Simulation summary

Pd(111) at +1% strain, 150 °C was studied in RPBE harmonic vibrations, where its M-CO stretch of atop CO equals 448 cm⁻¹. Within RPBE harmonic vibrations, Pt₃Sn-coated platinum (111) at 100 °C under a strain of −0.7% is found to have a M-CO stretch of atop CO of 485 cm⁻¹. strained Cu/Ir(111) (+2%) at T = 0 °C was studied in RPBE harmonic vibrations, where its M-CO stretch of atop CO equals 412 cm⁻¹. Pd₃In-coated rhodium (111) at 170 °C under a strain of +1.5% was studied in RPBE harmonic vibrations, where its M-CO stretch of atop CO equals 408 cm⁻¹. Within RPBE harmonic vibrations, the (111) surface of platinum strained by −2% and held at 180 °C is found to have a M-CO stretch of atop CO of 496 cm⁻¹. a stack of Pt₃Rh on palladium on platinum (111) at 50 °C under a strain of +2% was studied in RPBE harmonic vibrations, where its M-CO stretch of atop CO equals 508 cm⁻¹ and its C-O stretch of atop CO equals 2036 cm⁻¹. Within RPBE harmonic vibrations, Cu/Ir/Ru(0001) at −0.2% strain, 190 °C is found to have a M-CO stretch of atop CO of 408 cm⁻¹ and a C-O stretch of atop CO of 2046 cm⁻¹. Pd₃Zn-coated ruthenium (0001) at 285 °C under a strain of +1% was studied in RPBE harmonic vibrations, where its M-CO stretch of atop CO equals 400 cm⁻¹ and its C-O stretch of atop CO equals 2047 cm⁻¹. Ag3Cu/Ir/Au(111) at −0.2% strain, 190 °C was studied in VASP (RPBE), where its M-CO stretch of atop CO equals 398 cm⁻¹ and its C-O stretch of atop CO equals 2017 cm⁻¹. Within RPBE harmonic vibrations, Ag3Pd/Ag(111), 50 °C is found to have a M-CO stretch of atop CO of 404 cm⁻¹. Within RPBE harmonic vibrations, Pt/Re/Rh(111) at +1% strain, 150 °C is found to have a M-CO stretch of atop CO of 441 cm⁻¹ and a C-O stretch of atop CO of 2058 cm⁻¹. Rh/Ru/Ir(111) under +2% strain at 50 °C was studied in RPBE harmonic vibrations, where its M-CO stretch of atop CO equals 476 cm⁻¹. Within RPBE harmonic vibrations, Cu/Rh/Ru(0001) at 0 °C is found to have a M-CO stretch of atop CO of 391 cm⁻¹. Within RPBE harmonic vibrations, strained Rh/Ir(111) (+2%) at T = 200 °C is found to have a M-CO stretch of atop CO of 484 cm⁻¹ and a C-O stretch of atop CO of 2018 cm⁻¹.